Computed values

ScZr2Ru4Bi (I4/mmm), (312) surface by r²SCAN+rVV10 → surface energy per unit area 2.3 J m-2